Task: estimate the HSE result for TlGaP2S7 in C2.
Answer: calculated minimum direct band gap 3.00 eV, calculated band gap with SOC 2.83 eV and calculated minimum direct band gap with spin-orbit coupling 2.96 eV

Task: estimate the r²SCAN result for TmTi2Ga4 in I4/mmm.
Answer: number of electrons in occupied 5d states per Tm atom 2.2, band center ε_5d − EF of occupied Tm states -2.37 eV, number of electrons in occupied 3d states per Ti atom 2.9, band center ε_3d − EF of occupied Ti states -1.53 eV, number of electrons in occupied 4s states per Ga atom 1.1 and band center ε_4s − EF of occupied Ga states -6.82 eV

Task: estimate the r²SCAN result for Zr4GaC2 in Cmcm.
Answer: mean atoms-in-molecules (AIM) basin volume for Zr 14.8 Å^3, mean atoms-in-molecules (AIM) basin volume for Ga 25.3 Å^3 and mean atoms-in-molecules (AIM) basin volume for C 15.5 Å^3

Q: What does r2SCAN+rVV10 give for C5H4OS3 in P2_1/c?
A: The formation energy is -0.08 eV atom⁻¹.